DFT results

The band of the O-H stretch of hydrogen-bonded OH bonded to Hf and Si (one mode per cell) at the reacting site before the step O-HfBr3* + H2S → O-HfBr2(SH)* + HBr (earlier: HfBr4 binds at O-H and loses Br as HBr) on hydroxylated α-cristobalite SiO₂(101) (single silanols, 4.9 OH/nm²) (1.6 nm² cell) was studied in r²SCAN+rVV10, where its mean bond distance of the stretching bonds equals 0.979 angstrom, its Cartesian interatomic force constant along the bond equals 42.4 eV/Å² and its H-bond length d(H···O) equals 2.11 angstrom.